Simulation summary

When SeS<sub>2</sub> (selenium disulfide) (space group P6<sub>3</sub>/mmc, #194) is calculated with RPA@r²SCAN, the energy relative to the R-3m structure is 276.7 meV/atom.
When VO (vanadium monoxide) (space group P6<sub>3</sub>mc, #186) is calculated with r2SCAN meta-GGA (remark: doubtful), the energy relative to the R-3m structure is 33.01 meV/atom.
We ran LDA (VWN) on pyrite-type manganese ditelluride (remark: doubtful: it includes the strain energy of another functional's geometry) and found that its energy relative to the R-3m structure is 244.8 meV/atom.
We ran rMS-RPBEl on ZnSe (space group P63/mmc) (remark: doubtful: it includes the strain energy of another functional's geometry) and found that its energy relative to the R-3m structure is 241.6 meV/atom.
When P (phosphorus) (space group R-3m, #166) (started as C2/m) is calculated with PET-OMat-S (machine-learned potential) (remark: doubtful: it includes the strain energy of another functional's geometry), the energy relative to the R-3m structure is -0.01 meV/atom.
We ran vdW-DF3-opt2 on 1T-NiTe2 (space group P-3m1) (remark: doubtful: it includes the strain energy of another functional's geometry) and found that its energy relative to the R-3m structure is -58.02 meV/atom.
When Ag5 Pt3 (space group P4/mmm, #123) is calculated with DFT-LDA, the energy relative to the R-3m structure is 28.47 meV/atom.
We ran SevenNet-l3i5 (machine-learned potential) on BS (space group P63mc) (remark: doubtful: it includes the strain energy of another functional's geometry) and found that its energy relative to the R-3m structure is 923.3 meV/atom.
We ran r2SCAN meta-GGA on Cs<sub>2</sub>O (caesium oxide) (space group Pnma, #62) and found that its energy relative to the R-3m structure is 56.46 meV/atom.
We ran rVV10 on ordered Mg<sub>0.5</sub>Cd<sub>0.5</sub>Cl (space group P6<sub>3</sub>/mmc, #194) and found that its energy relative to the R-3m structure is 0.06 meV/atom.
We ran rev-vdW-DF2 on Cl6 Cs1 V1 (space group C2/m, #12) (remark: doubtful: it includes the strain energy of another functional's geometry) and found that its energy relative to the R-3m structure is 12.92 meV/atom.
When Na<sub>2</sub>O (disodium oxide) (space group P6<sub>3</sub>/mmc, #194) is calculated with r2SCAN meta-GGA, the energy relative to the R-3m structure is 82.10 meV/atom.